Simulation summary

With LAK on r2SCAN geometries, we obtain for an O atom (bonded to 1 In, 1 Ga and 1 Zn; 2.68 Å from the defect) at an O vacancy holding one H (charge -1; as H on metal; the missing O was bonded to 1 In, 1 Ga and 2 Zn; nearest metals Ga at 1.9 Å, Zn at 2.0 Å, In at 2.2 Å, Zn at 2.7 Å and Ga at 3.5 Å) in reduced-density amorphous InGaZnO<sub>4</sub> (ρ = 5.53 g cm⁻³) (remark: such values missed their lab check; a learned potential made the glass; it may ionize in a larger cell; metals trap two of the electrons, and in HSE06 such forms are almost never as stable as charge +1) a ¹⁷O quadrupolar coupling constant C_Q of 5.28 MHz.